Simulation summary

1. rock-salt MnN in Fm-3m, double counting: following, kelvin: 600: r²SCAN+DMFT at 600 K, paramagnetic computed paramagnetic-phase band gap from dynamical mean-field theory 0.0 eV, maximum single-axis long-lived local moment of the paramagnetic phase from DMFT 3.13 μB, max. local √⟨m_z²⟩ (DMFT) 3.41 μB
2. full-Heusler GaVCo2, double counting: fixed, kelvin: 600: r²SCAN+DMFT at 600 K with a fixed double counting, paramagnetic computed paramagnetic-phase band gap from dynamical mean-field theory 0.0 eV
3. Mn3WB4 in Pm, #6, double counting: fixed, kelvin: 600: r²SCAN+DMFT at 600 K with a fixed double counting, paramagnetic computed paramagnetic-phase band gap from dynamical mean-field theory 0.0 eV, max. local √⟨m_z²⟩ (DMFT) 2.37 μB
4. FeMnB2 in Pmc21, #26, double counting: fixed, kelvin: 600: r²SCAN+DMFT at 600 K with a fixed double counting, paramagnetic computed paramagnetic-phase band gap from dynamical mean-field theory 0.0 eV, max. local √⟨m_z²⟩ (DMFT) 2.20 μB
5. AlNi3Fe2 in Cmcm, #63, double counting: fixed, kelvin: 600: r²SCAN+DMFT at 600 K with a fixed double counting, paramagnetic computed paramagnetic-phase band gap from dynamical mean-field theory 0.0 eV
6. Heusler FeCo2Ge in Fm-3m, #225, double counting: fixed, kelvin: 600: r²SCAN+DMFT at 600 K with a fixed double counting, paramagnetic computed paramagnetic-phase band gap from dynamical mean-field theory 0.0 eV, maximum single-axis long-lived local moment of the paramagnetic phase from DMFT 2.56 μB, max. local √⟨m_z²⟩ (DMFT) 2.76 μB
7. Ca2Re2O7 in Cmc21, double counting: following, kelvin: 600: r²SCAN+DMFT at 600 K, paramagnetic computed paramagnetic-phase band gap from dynamical mean-field theory 0.0 eV
8. ordered Ni4Ga0.5Al0.5 in R-3m, #166, double counting: fixed, kelvin: 600: r²SCAN+DMFT at 600 K with a fixed double counting, paramagnetic computed paramagnetic-phase band gap from dynamical mean-field theory 0.0 eV
9. Mn6ScGe6 in P6/mmm, #191, double counting: fixed, kelvin: 600: r²SCAN+DMFT at 600 K with a fixed double counting, paramagnetic computed paramagnetic-phase band gap from dynamical mean-field theory 0.0 eV
10. Ir3CsO6 in Cmcm, #63, double counting: following, kelvin: 600: r²SCAN+DMFT at 600 K, paramagnetic computed paramagnetic-phase band gap from dynamical mean-field theory 0.0 eV, γ per formula unit (DMFT) 15.7 mJ/(mol K²)
11. CuBF6 in C2/m, #12, double counting: following, kelvin: 600: r²SCAN+DMFT at 600 K, paramagnetic computed paramagnetic-phase band gap from dynamical mean-field theory 3.7 eV, maximum single-axis long-lived local moment of the paramagnetic phase from DMFT 1.77 μB, max. local √⟨m_z²⟩ (DMFT) 1.82 μB
12. Co5Si in P4/mmm, #123, double counting: fixed, kelvin: 600: r²SCAN+DMFT at 600 K with a fixed double counting, paramagnetic computed paramagnetic-phase band gap from dynamical mean-field theory 0.0 eV
13. Ge2Ru3O10 in Cmmm, #65, double counting: fixed, kelvin: 600: r²SCAN+DMFT at 600 K with a fixed double counting, paramagnetic computed paramagnetic-phase band gap from dynamical mean-field theory 0.0 eV, maximum single-axis long-lived local moment of the paramagnetic phase from DMFT 0.62 μB, max. local √⟨m_z²⟩ (DMFT) 1.63 μB